Computed values

Ru (space group Fm-3m), coherent twin boundary on (111), under 2% tensile biaxial strain in the plane / r²SCAN (remark: not checked against measurements) / planar fault energy: -333 mJ/m²
Ni3Ga (space group Pm-3m), superlattice extrinsic stacking fault on (111), with a shift of 1/3[-1-12] on each of two neighbouring planes / LDA on r2SCAN geometries (remark: the same calculation in r2SCAN missed its lab check) / planar fault energy: 97.7 mJ/m²
ZnTe (space group F-43m), coherent (111) twin boundary, a rotation twin, with 10×10²⁰ free holes per cm³ / HSE06 on r2SCAN geometries (remark: not checked against measurements; the cell has little or no gap) / planar fault energy: 8.6 mJ/m²
GaSb (space group F-43m), antiphase boundary on (110), with 10×10²⁰ free holes per cm³ / r²SCAN (remark: not checked against measurements) / planar fault energy: 171 mJ/m²
GaN (space group F-43m), (111) ISF / r2SCAN with an RPA correction / planar fault energy: -64.4 mJ/m²
InN (space group P6_3mc), T2 (I3) stacking fault on (0001) / LDA on r2SCAN geometries (remark: not checked against measurements) / planar fault energy: 68.0 mJ/m²
AlSb (space group F-43m), coherent (111) twin boundary, a rotation twin, under 2% compressive biaxial strain in the plane / PBEsol on r2SCAN geometries (remark: not checked against measurements) / planar fault energy: 4.2 mJ/m²
Si (space group Fd-3m), intrinsic stacking fault on (111), with 10×10²⁰ free electrons per cm³ / r²SCAN (remark: not checked against measurements) / planar fault energy: 65.0 mJ/m²
PdCu3 (space group Pm-3m), (111) complex stacking fault, with a shift of 1/6[11-2] / LDA on r2SCAN geometries (remark: the same calculation in r2SCAN missed its lab check) / planar fault energy: 124 mJ/m²
Ir (space group Fm-3m), (111) ISF / RPBE on r2SCAN geometries / planar fault energy: 357 mJ/m²
ZnO (space group P6_3mc), IDB* inversion domain boundary on (10-10), with 2×10²⁰ free electrons per cm³ / HSE06 on r2SCAN geometries (remark: not checked against measurements; the cell has little or no gap) / planar fault energy: 151 mJ/m²
CdTe (space group F-43m), (110) APB, after sliding sideways from the ideal structure, with 10×10²⁰ free holes per cm³ / HSE06 on r2SCAN geometries (remark: not checked against measurements; the cell has little or no gap) / planar fault energy: 679 mJ/m²
CdS (space group P6_3mc), (11-20) prismatic stacking fault, with a shift of 1/2[1-101] / r²SCAN (remark: not checked against measurements) / planar fault energy: 260 mJ/m²
ZnS (space group F-43m), (110) APB, after sliding sideways from the ideal structure, under 2% compressive biaxial strain in the plane / LDA on r2SCAN geometries (remark: not checked against measurements) / planar fault energy: 2500 mJ/m²
GaP (space group F-43m), (110) APB, after sliding sideways from the ideal structure, with 2×10²⁰ free electrons per cm³ / r²SCAN (remark: not checked against measurements) / planar fault energy: 572 mJ/m²
Ag (space group Fm-3m), (111) ISF, under 2% compressive biaxial strain in the plane / LDA on r2SCAN geometries (remark: not checked against measurements) / planar fault energy: 21.8 mJ/m²
BAs (space group F-43m), shifted antiphase boundary (APB) on the (110) plane / HSE06 on r2SCAN geometries (remark: not checked against measurements) / planar fault energy: 1542 mJ/m²
ZrC (space group Fm-3m), coherent (111) twin boundary with anions at the boundary plane / r²SCAN (remark: not checked against measurements) / planar fault energy: 1893 mJ/m²
BN (space group F-43m), (110) APB, after sliding sideways from the ideal structure, with 2×10²⁰ free holes per cm³ / PBEsol on r2SCAN geometries (remark: not checked against measurements) / planar fault energy: 5714 mJ/m²